Computed values

Compound, Symmetry, System, Theory, Remark, Result, lab value
Bi2Te3-type In2Te3, R-3m, at 0.5 GPa, HISS+SOC, -, computed electronic band gap 0.00 eV, "In2Te3 (α, F-43m) at ambient pressure: band gap = 1.12 eV (300 K, electrical)"
Y2C3N6, C2/m, -, SCAN, doubtful, directional harmonic mean hole mass ⟨1/mh*⟩⁻¹ 1.571 m0, -
YRu3AlSn intermetallic, P6/mmm, -, DFT-LDA, -, ΔEf -0.19 eV per atom, -
Zn2LaAuTe4 (zinc lanthanum gold telluride), P2/m, at 4 GPa, vdW-DF3-opt2, "doubtful: the cells may differ in a second way, such as a distortion that only some of them made, so their differences needn't come from the stated change", mean density of states in a window of roughly ±0.2 eV centred on EF 0.169 states/eV per atom, -
Zr3CuN, Cmcm, -, vdW-DF-C09, doubtful: it includes the strain energy of another functional's geometry, ΔEf -1.06 eV per atom, -
Cu2CdSiTe4, Fmm2, -, HSE06 hybrid DFT, -, a-axis length 8.712 Å; b-axis lattice constant 8.716 Å; unit cell dimension c 11.90 Å; density ρ 5.719 g cm⁻³; average nearest-neighbor distance ⟨dNN⟩ 2.590 Å, "Cu2CdSiTe4 (stannite, I-42m): density = 5.86 g/cm³ (300 K, X-ray)"
Hf2Zr2CrN5 (hafnium zirconium chromium nitride), Immm, spins alternating (001) planes, HISS, doubtful: it includes the strain energy of another functional's geometry, energy relative to the FM-initialized state 14.13 meV per Cr atom, -
LaZn4Ga2, Cmmm, at 10 GPa, r2SCAN+SOC, -, mean density of states in a window of roughly ±0.2 eV centred on EF 0.267 states/eV per atom, -